Simulation summary

ωB97M-V/SMD//B3LYP-D4 gives the second intermediate in the aqueous cleavage of the Si-O bond of SiF3-OAs(OH)2 (a cluster model of arsenic-doped oxide) by OH⁻ (3 further explicit waters, etchant at 1 mol/L, associative path; at this point: adduct) a Wiberg index of the scissile Si–O bond to the leaving group of 0.57, an intrinsic atomic orbital (IAO) charge on the Si center of 1.92 e and a partial charge on the leaving oxygen from intrinsic atomic orbital analysis of -0.96 e. ωB97M-V/SMD//B3LYP-D4 gives the second transition state in the aqueous cleavage of the Si-O bond of Si(CH2SiH3)(OH)2-OSiH3 (a cluster model of a low-k film or a silane's monolayer) by OH⁻ (3 further explicit waters, etchant at 1 mol/L, associative path; at this point: Si-O breaks) a Wiberg index of the scissile Si–O bond to the leaving group of 0.23, an intrinsic atomic orbital (IAO) charge on the Si center of 1.78 e and a partial charge on the leaving oxygen from intrinsic atomic orbital analysis of -1.06 e. ωB97M-V/SMD//B3LYP-D4 predicts that the first transition state in the aqueous cleavage of the Si-O bond of Si(CH3)(OH)2-OSi(OH)3 (a cluster model of a low-k organosilicate) by acid hydrolysis with H3O⁺ (3 further explicit waters, etchant at 1 mol/L, associative path; at this point: Si-O forms and H transfer) has a Wiberg index of the scissile Si–O bond to the leaving group of 0.46, an intrinsic atomic orbital (IAO) charge on the Si center of 1.79 e, a partial charge on the leaving oxygen from intrinsic atomic orbital analysis of -0.90 e and a Wiberg bond order of the Si–O bond being formed of 0.32. ωB97M-V/SMD//B3LYP-D4 gives the first transition state in the aqueous cleavage of the Si-O bond of SiH2(OH)-OSiH3 (a cluster model of hydrogen silsesquioxane) by F⁻ (3 further explicit waters, etchant at 1 mol/L, associative path; at this point: Si-F forms) a Wiberg index of the scissile Si–O bond to the leaving group of 0.65, an intrinsic atomic orbital (IAO) charge on the Si center of 1.39 e, a partial charge on the leaving oxygen from intrinsic atomic orbital analysis of -1.04 e and a Wiberg bond order of the Si–F bond being formed of 0.15. ωB97M-V/SMD//B3LYP-D4 gives the solute Si(OSiH3)(OH)F-OSiH3 in liquid H2O (unreacted, with the bond to be attacked shown as a dash) a Wiberg index of the scissile Si–O bond to the leaving group of 0.75, an intrinsic atomic orbital (IAO) charge on the Si center of 2.02 e, a partial charge on the leaving oxygen from intrinsic atomic orbital analysis of -1.02 e, a HOMO energy of -11.228 eV and a lowest virtual orbital energy ε_L (possibly a diffuse state) of 0.647 eV. ωB97M-V/SMD//B3LYP-D4 gives the second intermediate in the aqueous cleavage of the Si-O bond of Si(OH)2F-OSiH3 (a cluster model of SiO2) by H3PO4 with H3O⁺ (3 further explicit waters, etchant at 1 mol/L, its parts already together, associative path; at this point: adduct) a Wiberg index of the scissile Si–O bond to the leaving group of 0.52, an intrinsic atomic orbital (IAO) charge on the Si center of 1.94 e and a partial charge on the leaving oxygen from intrinsic atomic orbital analysis of -0.85 e. ωB97M-V/SMD//B3LYP-D4 gives the second intermediate in the aqueous cleavage of the Si-O bond of SiH3-OH by HF (3 further explicit waters, etchant at 1 mol/L, associative path; at this point: adduct) a Wiberg index of the scissile Si–O bond to the leaving group of 0.19, an intrinsic atomic orbital (IAO) charge on the Si center of 1.07 e, a partial charge on the leaving oxygen from intrinsic atomic orbital analysis of -0.72 e and a Si–F Wiberg index for the newly created bond of 0.53. ωB97M-V/SMD//B3LYP-D4 gives the third transition state in the aqueous cleavage of the Si-O bond of Si(OH)F2-OSi(OH)3 (a cluster model of SiO2) by HF with H3O⁺ (3 further explicit waters, etchant at 1 mol/L, its parts already together, associative path; at this point: Si-O breaks) a Wiberg index of the scissile Si–O bond to the leaving group of 0.24, an intrinsic atomic orbital (IAO) charge on the Si center of 2.06 e and a partial charge on the leaving oxygen from intrinsic atomic orbital analysis of -0.88 e. ωB97M-V/SMD//B3LYP-D4 predicts that the second transition state in the aqueous cleavage of the Si-O bond of Si(NHSiH3)2(OH)-OSiH3 (a cluster model of silicon oxynitride) by HF with H3O⁺ (3 further explicit waters, etchant at 1 mol/L, its parts already together, associative path; at this point: H transfer) has a Wiberg index of the scissile Si–O bond to the leaving group of 0.70, an intrinsic atomic orbital (IAO) charge on the Si center of 1.86 e and a partial charge on the leaving oxygen from intrinsic atomic orbital analysis of -1.00 e. ωB97M-V/SMD//B3LYP-D4 gives the first transition state in the aqueous cleavage of the Si-O bond of Si(OSiH3)2F-OSiH3 (a cluster model of SiO2) by OH⁻ with N(CH3)4⁺ (3 further explicit waters, etchant at 1 mol/L, its parts already together, associative path; at this point: Si-O forms) a Wiberg index of the scissile Si–O bond to the leaving group of 0.76, an intrinsic atomic orbital (IAO) charge on the Si center of 2.00 e and a partial charge on the leaving oxygen from intrinsic atomic orbital analysis of -1.01 e. ωB97M-V/SMD//B3LYP-D4 gives the second intermediate in the aqueous cleavage of the Si-O bond of Si(CH=CH2)(OH)2-OSiH3 (a cluster model of a low-k film or a silane's monolayer) by water (helped by H3PO4) (3 further explicit waters, etchant at 1 mol/L, associative path; at this point: adduct) a Wiberg index of the scissile Si–O bond to the leaving group of 0.47, an intrinsic atomic orbital (IAO) charge on the Si center of 1.75 e and a partial charge on the leaving oxygen from intrinsic atomic orbital analysis of -0.99 e. ωB97M-V/SMD//B3LYP-D4 gives the third transition state in the aqueous cleavage of the Si-O bond of Si(OSiH3)2(OH)-OSiH3 (a cluster model of SiO2) by water (helped by NH4⁺) (3 further explicit waters, etchant at 1 mol/L, associative path; at this point: Si-O breaks) a Wiberg index of the scissile Si–O bond to the leaving group of 0.24, an intrinsic atomic orbital (IAO) charge on the Si center of 1.88 e and a partial charge on the leaving oxygen from intrinsic atomic orbital analysis of -0.86 e. ωB97M-V/SMD//B3LYP-D4 predicts that the fourth transition state in the aqueous cleavage of the Si-O bond of Si(OH)3-OSi(OH)3 (a cluster model of SiO2) by water (helped by NH4⁺) (3 further explicit waters, etchant at 1 mol/L, associative path; at this point: Si-O breaks) has a Wiberg index of the scissile Si–O bond to the leaving group of 0.23, an intrinsic atomic orbital (IAO) charge on the Si center of 1.90 e and a partial charge on the leaving oxygen from intrinsic atomic orbital analysis of -0.86 e. ωB97M-V/SMD//B3LYP-D4 predicts that TS1 for Si-O hydrolysis of Si(OH)F2-OSiH3 (SiO2 cluster model) in water (3 further explicit waters, in pure water, associative path; at this point: Si-O forms) has a Wiberg index of the scissile Si–O bond to the leaving group of 0.72, an intrinsic atomic orbital (IAO) charge on the Si center of 2.00 e, a partial charge on the leaving oxygen from intrinsic atomic orbital analysis of -1.02 e and a Wiberg bond order of the Si–O bond being formed of 0.23. ωB97M-V/SMD//B3LYP-D4 gives the sixth transition state in the aqueous cleavage of the Si-O bond of Si(NH2)2(OH)-OSiH3 (a cluster model of silicon oxynitride) by HF with H3O⁺ (3 further explicit waters, etchant at 1 mol/L, its parts already together, associative path; at this point: Si-O breaks) a Wiberg index of the scissile Si–O bond to the leaving group of 0.07, an intrinsic atomic orbital (IAO) charge on the Si center of 1.90 e and a partial charge on the leaving oxygen from intrinsic atomic orbital analysis of -0.91 e. ωB97M-V/SMD//B3LYP-D4 gives the first transition state in the aqueous cleavage of the Si-O bond of SiF3-OSO2OH (a cluster model of SiO2 in sulfuric acid) by H3PO4 (3 further explicit waters, etchant at 1 mol/L, associative path; at this point: Si-O forms) a Wiberg index of the scissile Si–O bond to the leaving group of 0.70, an intrinsic atomic orbital (IAO) charge on the Si center of 2.08 e, a partial charge on the leaving oxygen from intrinsic atomic orbital analysis of -0.95 e and a Wiberg bond order of the Si–O bond being formed of 0.22.